{"compound": "Janus SnSSe", "space_group": "P3m1, no. 156", "system": "2D sheet, N = 3 layers", "method": "PBE+D3(BJ)", "remark": "doubtful", "EA [eV]": 5.7}
{"compound": "Al4PAs3", "space_group": "R3m, no. 160", "system": "Se at the P position, 1 in every 4 substituted", "method": "r2SCAN0", "remark": "doubtful", "net spin magnetization integrated over the cell [Bohr magnetons]": 0.000, "maximum spin magnetic moment on a single atom [Bohr magnetons]": 0.000}
{"compound": "ScGe (scandium monogermanide)", "space_group": "Cmcm, no. 63", "system": "(001) face, 5.6 Å slab", "method": "PBEsol", "average distance from each atom to its closest neighbor [Å]": 2.661, "z_max − z_min of the slab's atomic positions [Å]": 4.005, "shortest interatomic distance [Å]": 2.540}
{"compound": "ZnNi", "system": "film, in (110) orientation,, approximately 12 Å thick, with Li on the outermost Zn sites", "method": "LDA", "workfunction [eV]": 3.8}
{"compound": "Hf3TiO8", "space_group": "Fmm2", "system": "Ta substituting for Hf (4-fold site), 1 in 6", "method": "PET-OMat-S+D3(BJ) (machine-learned potential)", "substitution energy E_sub [eV]": 2.9}
{"compound": "BaTiTe2H2", "space_group": "Pmm2", "system": "neutral Te vacancy (10-fold site), under +0.75% of biaxial strain in the (100) plane (on the ordered crystal's own axes), 24-atom cell, from the pure elements", "method": "PBE", "defect formation energy [eV]": 1.5}
{"compound": "Rb3Cs3Cl3IBr2", "space_group": "Cmm2, no. 35", "system": "neutral Rb self-interstitial, 36-atom supercell", "method": "PBEsol", "calculated maximum gap around the Fermi energy [eV]": 4.044, "calculated highest occupied to lowest unoccupied eigenvalue gap [eV]": 0.000}
{"compound": "TaLaSr2As4", "space_group": "C2/m, no. 12", "system": "(100) face, 21.4 Å slab", "method": "vdW-DF2", "workfunction [eV]": 1.2}